Computed values

r2SCAN+rVV10 run on GeAsSe (Pnna), H on Se's site finished: minimum H–Ge interatomic distance in charge state +1 = 1.55 Å, off-center distance of the H dopant, charge state +1 = 0.85 Å, minimum H–Ge interatomic distance in charge state 0 = 1.65 Å, off-center distance of the H dopant, charge state 0 = 0.83 Å, minimum H–Ge interatomic distance in charge state -1 = 1.56 Å, off-center distance of the H dopant, charge state -1 = 0.90 Å
HSE06 run on quartz-type germanium dioxide, hydrogen-on-oxygen substitution (HO) finished: minimum H–Ge interatomic distance in charge state +1 = 1.51 Å, off-center distance of the H dopant, charge state +1 = 0.16 Å, minimum H–Ge interatomic distance in charge state 0 = 1.71 Å, off-center distance of the H dopant, charge state 0 = 0.20 Å, minimum H–Ge interatomic distance in charge state -1 = 1.53 Å, off-center distance of the H dopant, charge state -1 = 0.46 Å
r2SCAN+rVV10 run on alpha-germanium selenide (Pnma), hydrogen-on-selenium substitution (HSe) finished: minimum H–Ge interatomic distance in charge state +1 = 1.77 Å, off-center distance of the H dopant, charge state +1 = 1.00 Å, minimum H–Ge interatomic distance in charge state -1 = 1.67 Å, off-center distance of the H dopant, charge state -1 = 1.29 Å